tetragonal BaAu2SnSb in I-4m2, tetragonal, neutral antimony monovacancy (V(Sb)), pure-element reservoirs, 25-atom supercell by DFT (r2SCAN) -> ΔE_f 0.9 eV
ScNbSi in P4/nmm, neutral Nb vacancy, 24-atom cell, from the pure elements by DFT (r2SCAN) -> ΔE_f 2.3 eV